First-principles data

According to PBEsol, Li substituting for Au in In2Au2Sn (P-3m1) (1 in 12) (remark: doubtful: it relaxed to a cell whose proportions differ from the given one's by over 8%) has a substitution energy of -0.3 eV.
According to LDA, a P atom occupying an O lattice site (2-fold site) in Al5N3O3 (Pmm2, no. 25) (1 out of 12) (remark: doubtful: it includes the strain energy of another functional's geometry) has a substitution energy of 6.3 eV.
At the PET-OMat-S (machine-learned potential) level, Cd substituting for Ga in AgZn2GaSe4 (Pm) (1 in 4) shows a substitution energy of 0.1 eV.
At the GAM level, a Zr atom occupying a Ti lattice site in CaO4Ti2 (Cmcm, no. 63) (1 out of 12) (remark: doubtful: it includes the strain energy of another functional's geometry) shows a substitution energy of -0.1 eV.
According to SevenNet-0 (machine-learned potential), a Zn atom occupying an Al lattice site (next to 12 Al) in Al7Au (Fm-3m, no. 225) (1 out of 56) has a substitution energy of 0.1 eV.
According to BLYP, a P atom occupying an O lattice site (site 4 of 11) in Bi4O11Ta2 (P-1, no. 2) (1 out of 22) (remark: doubtful: it includes the strain energy of another functional's geometry) has a substitution energy of 5.5 eV.
According to HSE06, a Tl atom occupying an In lattice site (10-fold site) in In11Sr3 (C2/m, no. 12) (1 out of 22) has a substitution energy of 0.1 eV.
At the r2SCAN level, C substituting for B in W3B2 (P4/mbm) (1 in 12) shows a substitution energy of 2.4 eV.
At the BEEF-vdW level, a Be atom occupying a Ge lattice site in Ge3Hf5 (P63/mcm, no. 193) (1 out of 12) (remark: doubtful: it includes the strain energy of another functional's geometry) shows a substitution energy of 1.4 eV.
At the PET-MAD-S 1.6 (machine-learned potential) level, a Pt atom occupying an Ag lattice site in AgInIrMg (F-43m, no. 216) (1 out of 8) shows a substitution energy of -1.0 eV.
According to PBEsol, V substituting for Ti in Ti4Ir7Si6 (Im-3m) (1 in 8) has a substitution energy of 1.4 eV.
At the HSE06 level, Te substituting for Sb (site 4 of 4) in HgGa4Sb4Se (Cm) (1 in 12) (remark: doubtful: it includes the strain energy of another functional's geometry) shows a substitution energy of 0.5 eV.
At the r2SCAN level, a Mo atom occupying a Pt lattice site in L12-ordered CoPt3 (1 out of 24) (remark: doubtful: it includes the strain energy of another functional's geometry) shows a substitution energy of -0.1 eV.
At the r2SCAN level, Ga substituting for Zn (next to 3 S and 1 Se) in Zn3S2Se (P63mc) (1 in 24) (remark: doubtful) shows a substitution energy of 1.7 eV.
At the r2SCAN+D3(BJ)-ATM level, a Rb atom occupying a Cs lattice site (site 2 of 2) in As2Cl9Cs3 (P-3m1, no. 164) (1 out of 6) shows a substitution energy of 0.2 eV.
According to PBEsol, a Cd atom occupying a Ge lattice site in Ni2Ge (dinickel germanide) (P63/mmc, no. 194) (1 out of 12) has a substitution energy of 1.3 eV.
At the r2SCAN level, a Li atom occupying a Hg lattice site (site 2 of 3) in Hg3Se5Zn2 (Cm, no. 8) (1 out of 9) (remark: doubtful) shows a substitution energy of -1.3 eV.
According to PBEsol, a Se atom occupying a P lattice site in NiAs-type aluminum phosphide (1 out of 18) (remark: doubtful) has a substitution energy of -0.8 eV.
According to vdW-DF2, a Zr atom occupying a Nb lattice site in Al2Co4NbTi (P-4m2, no. 115) (1 out of 4) (remark: doubtful: it includes the strain energy of another functional's geometry) has a substitution energy of -0.4 eV.
According to r2SCAN+D3(BJ), a Te atom occupying a Mg lattice site in B3 magnesium selenide (1 out of 27) (remark: doubtful: it includes the strain energy of another functional's geometry) has a substitution energy of 4.5 eV.
At the MACE-MPA-0 (machine-learned potential) level, a Ti atom occupying a Zr lattice site in Si2Ta2Zr (P4/mbm, no. 127) (1 out of 6) shows a substitution energy of 0.0 eV.
According to HSE06, an In atom occupying a Sn lattice site (site 2 of 3) in GeS3Se5Sn3 (P3m1, no. 156) (1 out of 12) (remark: doubtful: it includes the strain energy of another functional's geometry) has a substitution energy of 0.6 eV.
At the PBEsol level, a Cd atom occupying an In lattice site (site 2 of 2) in I5In4Tl (C2/m, no. 12) (1 out of 12) shows a substitution energy of 0.8 eV.
According to HSE06, a Se atom occupying a P lattice site (next to 1 B) in BGaPSb (Cm, no. 8) (1 out of 6) (remark: doubtful: it includes the strain energy of another functional's geometry) has a substitution energy of 1.2 eV.
According to SevenNet-0 (machine-learned potential), a Nb atom occupying a Zr lattice site in IrPt2Zr (P4/mmm, no. 123) (1 out of 8) has a substitution energy of 1.0 eV.
At the r2SCAN level, Ba substituting for K (8-fold site) in K2As3 (Fmmm) (1 in 12) shows a substitution energy of -0.7 eV.
At the HSE06 level, a Mn atom occupying a Sc lattice site (site 1 of 2) in O5Sc2Ti (Cmc21, no. 36) (1 out of 12) (remark: doubtful: it includes the strain energy of another functional's geometry) shows a substitution energy of 5.0 eV.
According to HSE06, a Li atom occupying a Cu lattice site in CuLaPdY (F-43m, no. 216) (1 out of 8) has a substitution energy of 0.4 eV.
According to r2SCAN+rVV10, a Hf atom occupying a Ta lattice site in MnPt2Ta (P4/mmm, no. 123) (1 out of 8) has a substitution energy of -1.1 eV.
According to r2SCAN+rVV10, P substituting for O (site 4 of 5) in LiHFeAsO5 (P-1) (1 in 20) (remark: not the ground state; doubtful: it includes the strain energy of another functional's geometry) has a substitution energy of 5.0 eV.
At the mBEEF level, a Ga atom occupying a Si lattice site (next to 3 Co, 3 Mo, 1 Ru and 3 Si) in Co2Mo3RuSi3 (P3m1, no. 156) (1 out of 12) (remark: doubtful: it includes the strain energy of another functional's geometry) shows a substitution energy of 0.4 eV.
At the PET-OMat-S (machine-learned potential) level, a La atom occupying a Pu lattice site in PuRu2Si2 (I4/mmm, no. 139) (1 out of 5) shows a substitution energy of -0.4 eV.